Computed values

According to PBE, a 2D sheet of Sn₃PbO₄ (remark: doubtful) has a valence band maximum below the vacuum level of 5.43 eV. According to LDA, a Pt-on-Cu substitution (PtCu) in AgCuAl₆ (P4/mmm, tetragonal) (substitution level 1/4) has a substitutional energy of -1.76 eV.